When LaSi2 (lanthanum disilicide) [P6/mmm, no. 191] is calculated with r²SCAN, the incompressibility is 82 GPa.
When V2WRe [Fm-3m, no. 225] is calculated with r²SCAN, the incompressibility is 284 GPa.
We ran r2SCAN+U on La16Ni7SnIr8O48 [P-1] and found that its incompressibility is 172 GPa.
We ran r²SCAN on PtAg5 [C2/m, no. 12] and found that its incompressibility is 125 GPa.